Calculated properties

[Tersoff (force field)] wurtzite ZnO [P63mc], (10-10) surface, 14.2 Å film: surface energy = 0.6 J/m²
[vdW-DF-C09] β-Y2Si2O7 [C2/m], Al substituting for Si, 1 in 6 (remark: doubtful: it includes the strain energy of another functional's geometry): ΔE_sub = 2.4 eV
[GGA-PBEsol] GeSiO4 [No. 5], substitutional Sb impurity at the Ge site (SbGe), 1-in-6 replacement: lattice constant a = 8.891 Å, cell parameter along the b axis = 5.052 Å, cell length c = 8.555 Å, mean dopant–neighbour distance over the 4 closest atoms = 1.981 Å, atomic volume change ΔΩ/Ω0 = 1.460 %
[GGA-PBEsol] HfSnS4 [Imma], (110) surface, 5.1 Å film: surface energy = 0.4 J/m²
[PBE+D3] Au2RbK(110) surface [No. 225], 5.8 Å thick film: CBM depth below vacuum = 1.8 eV
[r²SCAN+D3(BJ)-ATM] MgZn2Te3 [Pmm2], neutral Zn interstitial, 24-atom cell (remark: doubtful): calculated largest gap near EF = 0.695 eV
[LDA] PdRbCsBr6 [No. 216]: calculated energy band gap = 0.4 eV
[r²SCAN] ThIr [Cmcm], Cd substituting for Ir, 1 in 12: lattice constant a = 3.929 Å, cell parameter along the b axis = 11.45 Å, cell length c = 4.251 Å, mean dopant–neighbour distance over the 9 closest atoms = 3.132 Å, atomic volume change ΔΩ/Ω0 = 1.952 %